Calculations on Cu₄Ti₃Si₂ (10-10) [P-62m, hexagonal] (20.9 Å thin film) with vdW-DF3-opt2 yield a vacuum work function of 3.93 eV.
Calculations on the (101) surface of Ti4Pd4Au3 [I4/mmm] (9.9 Å film) with r²SCAN yield a vacuum work function of 3.90 eV.
Calculations on the (010) surface of Ba3Ga2Ge2 [Immm] (12.4 Å film) with HSEsol yield a vacuum work function of 3.22 eV.
With GAM, we obtain for RuMo₄Nb₅ (110) [P4/mmm, tetragonal] (9.0 Å thin film) a vacuum work function of 4.32 eV.
With AM05, we obtain for Ag₃Mg (0001) [P6₃/mmc, hexagonal] (4.7 Å thin film) (remark: doubtful) a vacuum work function of 4.01 eV.
Calculations on Zn₂Pd₂Ca (100) [I4/mmm, tetragonal] (8.2 Å thin film) with HSE yield a vacuum work function of 3.65 eV.
With r2SCAN+rVV10, we obtain for the (001) surface of Ti5MnPt6 [Immm] (17.6 Å film) (remark: doubtful) a vacuum work function of 4.52 eV.
With DFT-LDA, we obtain for a two-dimensional (2D) nanosheet of Bi₃Te₄ [R-3m, rhombohedral] (thickness of 2 layers) a vacuum work function of 4.60 eV.
With GGA-PBEsol, we obtain for a thin (11-20)-oriented layer of ZnLa₃N (thickness: approx. 11 Å, indexing: ordered cell) a vacuum work function of 2.29 eV.
Calculations on orthorhombic perovskite RuCaO₃ (001) (5.3 Å thin film) with r2SCAN+rVV10 yield a vacuum work function of 4.06 eV.
With HSE, we obtain for BiTi₂ (100) [I4/mmm, tetragonal] (4.1 Å thin film) (remark: doubtful: the cells may differ in a second way, such as a distortion that only some of them made, so their differences needn't come from the stated change) a vacuum work function of 3.83 eV.
With MS-B86bl, we obtain for Al₂CuPd₆ (001) [Fmmm, orthorhombic] (18.2 Å thin film) a vacuum work function of 4.68 eV.